Within HSE06 + one-dimensional multiphonon theory, Hg on Hf's site in monoclinic HfO2 (P21/c) (net spin 0 μB at charge 0 and 1 μB at charge -1) (remark: a lower electronic state was found; the carrier changes its orbital on the way; one vibration describes it poorly; the host also self-traps holes; near or past the s-wave limit, so it only shows fast capture; such values missed their lab check badly, and real capture can be far faster) is found to have a direct multiphonon hole capture cross-section at 300 K, charge state -1 of 1.1e-13 cm², a direct multiphonon hole capture cross-section at 150 K, charge state -1 of 2.4e-13 cm², a direct multiphonon hole capture cross-section at 450 K, charge state -1 of 6.1e-14 cm², a direct multiphonon hole capture coefficient at 300 K for the defect in charge state -1 of 7e-07 cm³/s and a thermal activation energy of σ_p near 300 K, hole capture by the defect in charge state -1 of -0.03 eV.
The point defect Pd_Si in 4H-silicon carbide (P6_3mc) (hexagonal Si site, spin moment 2 μB in charge state 0 and 3 μB in charge state -1) was studied in DD-r2SCAN + one-dimensional multiphonon theory with HSE06 coupling (remark: other routes probably dominate; such values missed their lab check badly, and real capture can be far faster), where its direct multiphonon electron capture cross-section at 300 K, charge state 0 equals 1.3e-24 cm².